- hexagonal PdNiSi(10-10) surface [P-62m, #189], film 5.3 angstroms in thickness: PBEsol (remark: doubtful: it includes the strain energy of another functional's geometry) γ_surf 2.18 J/m2
- wurtzite GaSb(11-20) surface [P63mc, #186], film 6.5 angstroms in thickness: PBEsol VBM depth below vacuum 4.96 eV; vs experiment: GaSb (F-43m): ionisation energy 4.71 eV (photothreshold)
- Mo4S3Se3Te2 [Pm]: PBE+D3(BJ) lattice parameter a 5.670 Å, lattice parameter b 3.277 Å, c lattice constant 12.78 Å
- orthorhombic LuAgSe2(001) surface [P212121, #19], film 6.7 angstroms in thickness: HSE06@PBE theoretical band gap 3.39 eV